compound  space group  system  theory  result
ordered GaP0.25As0.75  P3m1  at 3 GPa  TASK  hole mass (harmonic mean over directions) 0.215 m_e
Si2CGe  I-42d  +1% biaxial strain in the (001) plane  r²SCAN  hole mass (harmonic mean over directions) 0.486 m_e; energy relative to the unstrained cell 2.297 meV/atom; mean in-plane stress, positive in tension 2.493 GPa